Simulation summary

Task: estimate the DFT-HSE06 result for CuAgGeS3 (space group Cm) (ε_biax = -1.5% in the (001) plane).
Answer: calculated band gap 0.75 eV

Task: estimate the DFT-r2SCAN result for rhombohedral arsenic(III) telluride (under uniaxial strain of +0.8% in the [0001] direction).
Answer: calculated band gap 0.25 eV
As measured, unstrained As2Te3 (amorphous) has an optical gap of 0.83 eV (300 K, liquid quenched).

Task: estimate the sX-LDA result for Pb2SnSiAs4 (space group I-4) (lattice parameters set to Pb2SnSiP4 values).
Answer: calculated band gap 0.20 eV

Task: estimate the rev-vdW-DF2 result for Ga7AlTeSe7 (space group P3m1) (+0.5% uniaxial strain along [1-100]).
Answer: calculated band gap 0.46 eV